* CdHgZn2S4 in Cm, (010) surface, 3.9 Å film: DFT-r2SCAN computed band gap 2.8 eV
* tetragonal ordered LiCl0.8Br0.2 in I4/mmm, neutral vacancy on the Li sublattice (V_Li) (next to 6 Cl), 50 atoms per supercell, pure elements as reference: DFT-r2SCAN energy of formation 5.1 eV
* rhombohedral Sn2Mg2As3 in R3m: PET-OMAD-S (machine-learned potential) average volume per atom 23 Å^3/atom
* tetragonal chalcocite (Cu2S), (001) surface, 7.8 Å slab: DFT-r2SCAN mean NN distance 2.214 Å, slab thickness between the outermost nuclei 6.489 Å, shortest interatomic distance 2.115 Å